crystal  case  functional  remark  W 4f7/2 binding energy (referenced to the Fermi level, calibrated to one measured line) [eV]  W 4f7/2 CLS relative to the substrate component [eV]
bare W(110)  surface W atom (bonded to 10 W, and to 2 C of the adsorbate; level with the adsorbate-free surface's top heavy atom) beside intact adsorbed W(CO)6, coverage 0.88 per nm²  PBEsol ΔSCF on r²SCAN+rVV10 geometries  its lab check passed, but had no case like this; partly dissociated, with a bond stretched by over 18%; at best metastable, as a reacted form is lower  31.08  -0.31